First-principles data

Calculations on the (100) surface plane of orthorhombic Co2Si (No. 62) (9.6 Å slab) with DFT-PBEsol yield a γ_surf of 2.76 J m-2. Calculations on the (100) surface of Ti3MoN2 (Imm2) (8.2 Å film) with DFT (LDA) yield a γ_surf of 2.30 J m-2. Calculations on the (100) surface of Sc2In2AlN5 (C2/m) (13.7 Å film) with DFT-PBEsol yield a γ_surf of 2.65 J m-2. Calculations on the (110) surface plane of tetragonal HfMgN2 (No. 122) (8.6 Å slab) with PET-OMAD-S (machine-learned potential) yield a γ_surf of 1.82 J m-2. With WC, we obtain for the (0001) surface of alpha-Al2O3 (R-3c) (8.7 Å film) (remark: doubtful: it includes the strain energy of another functional's geometry) a γ_surf of 2.03 J m-2. In experiments on Al2O3 (R-3c), the mean surface energy is 1 J/m² (from equilibrium with liquid nickel, sessile drop). With PET-OMat-S (machine-learned potential), we obtain for the (110) surface of MnFeNi (I4mm) (3.5 Å film) (remark: not the ground state) a γ_surf of 2.24 J m-2. With DFT-PBE, we obtain for the (110) surface plane of rock-salt CdO (5.1 Å slab) a γ_surf of 1.21 J m-2. As measured, CdO (Fm-3m) has a mean surface energy of 0.5 J/m² (rough surface enthalpy from heat of dissolution of powder, heat of solution calorimetry). Calculations on the (0001) surface of hcp Ag (P63/mmc) (14.5 Å film) with EAM (force field) yield a γ_surf of 0.91 J m-2. In experiments on Ag (Fm-3m), the mean surface energy is 1.14 J/m² (crystal-vapor). With WC, we obtain for the (110) surface plane of cubic GaAuLi2 (No. 216) (8.7 Å slab) (remark: doubtful: it includes the strain energy of another functional's geometry) a γ_surf of 0.98 J m-2. Calculations on the (111) surface of Nb (Im-3m) (9.4 Å film) with PET-OMat-S (machine-learned potential) yield a γ_surf of 2.26 J m-2. In the lab, Nb (Im-3m) shows a mean surface energy of 2.1 J/m² (high temperature, printed temperature unit doubtful). Calculations on the (010) surface plane of monoclinic SnGeSTe (No. 8) (6.3 Å slab) with PET-OMat-S (machine-learned potential) yield a γ_surf of 0.32 J m-2. With PET-OMat-S (machine-learned potential), we obtain for the (110) surface plane of tetragonal Ta5As4 (No. 87) (13.8 Å slab) a γ_surf of 0.87 J m-2. With PET-OMat-S (machine-learned potential), we obtain for the (010) surface plane of orthorhombic Ga4InAs3Sb2 (No. 44) (8.5 Å slab) a γ_surf of 0.45 J m-2. With r2SCAN+rVV10, we obtain for the (100) surface plane of petříčekite (CuSe2) (12.5 Å slab) (remark: doubtful: it includes the strain energy of another functional's geometry) a γ_surf of 0.63 J m-2. Calculations on the (100) surface of TiNbSi2 (Immm) (7.1 Å film) with MACE-MPA-0 (machine-learned potential) yield a γ_surf of 2.01 J m-2. Calculations on the (001) surface plane of orthorhombic FeCo (No. 74) (15.9 Å slab) with DFT-PBEsol yield a γ_surf of 2.62 J m-2. With DFT (LDA), we obtain for the (11-20) surface plane of hexagonal CrMo3N4 (No. 187) (5.6 Å slab) (remark: doubtful: it includes the strain energy of another functional's geometry) a γ_surf of 2.79 J m-2. Calculations on the (100) surface plane of orthorhombic Al2NiCo (No. 51) (6.1 Å slab) with DFT (r2SCAN) (remark: doubtful: it includes the strain energy of another functional's geometry) yield a γ_surf of 2.00 J m-2. Calculations on the (10-10) surface plane of hexagonal MoC (No. 194) (10.0 Å slab) with PW91 (remark: doubtful: it includes the strain energy of another functional's geometry) yield a γ_surf of 2.15 J m-2. With BLYP, we obtain for the (11-20) surface of Pb4SnS2Te3 (R-3m) (8.8 Å film) (remark: doubtful: it includes the strain energy of another functional's geometry) a γ_surf of 0.01 J m-2. With SevenNet-l3i5 (machine-learned potential), we obtain for the (010) surface of Ca4CTeI2 (C2/m) (8.3 Å film) a γ_surf of 0.38 J m-2. Calculations on the (11-20) surface plane of trigonal ZnHgMgTe3 (No. 156) (9.0 Å slab) with DFT (r2SCAN) yield a γ_surf of 0.25 J m-2. Calculations on the (010) surface of Hf2ZrCN2 (Imm2) (6.9 Å film) with PET-OMAD-S (machine-learned potential) yield a γ_surf of 1.64 J m-2. Calculations on the (10-10) surface plane of trigonal CuAl2 (No. 164) (4.9 Å slab) with PET-OMat-S (machine-learned potential) yield a γ_surf of 0.96 J m-2.